DFT results

Calculations on P42/mnm RuO2(100) on F-43m SiGe(110) with r2SCAN+rVV10 yield a shortest interfacial contact distance of 1.66 Å and an interface dipole of 0.72 eV.

With r²SCAN, we obtain for Nb3Ga on Ge(111) an interface energy E<sub>int</sub> of 0.45 J m-2.

With r2SCAN+rVV10, we obtain for a SrMg<sub>2</sub>Bi<sub>2</sub> (10-11) [P-3m1]/SiGe (110) [F-43m] junction a separation work of 0.87 J m-2, a shortest interfacial contact distance of 2.58 Å and an interface dipole of -1.46 eV.

With r2SCAN+rVV10, we obtain for Cmcm Pd3S(110) on R-3 TiNb3O6(10-11) (remark: this method failed a lab check: work of separation) a separation work of 1.18 J m-2.

Calculations on largely disordered AgNi on amorphous HfO2 with r²SCAN (remark: a learned potential made the glass) yield a vacuum work function of the electrode cleaved from the insulator of 4.374 eV and an unrelaxed W<sub>ad</sub> of 1.184 J m-2.

With r2SCAN+rVV10, we obtain for Cmce CoGe2(110) on F-43m CdS(100) a shortest interfacial contact distance of 2.25 Å and an interface dipole of -1.53 eV.

With r2SCAN+rVV10, we obtain for a TiSi (210) [Pnma]/HfC (100) [Fm-3m] junction a separation work of 1.95 J m-2, a shortest interfacial contact distance of 1.92 Å and a contact potential difference V<sub>CPD</sub> of 0.28 eV.

Calculations on TiN(001) on V-ended V2AlC(0001) (211 MAX structure) with r2SCAN+rVV10 yield an ideal work of separation (W<sub>sep</sub>) of 3.11 J m-2, an adhesion work (no more than twice the surface energy of the metal) of 3.11 J m-2, a Young contact angle θ<sub>Y</sub> of 42 deg and an interfacial spacing d of 2.02 Å.